DFT results

Q: What does DD-PBE0 on HSE06 geometries give for the B_Al–Hf_Al complex in wurtzite aluminium nitride (P6_3mc) (charge 0, spin 1/2, about C1 symmetry, nucleus: Al with 4 N at 1.89 to 1.90 Å, 5.33 Å from the atom with the most spin)?
A: The quadrupole coupling eQVzz/h of ²⁷Al is 1.46 MHz and the net spin on the atom (in its Voronoi cell) is 0.011 electrons.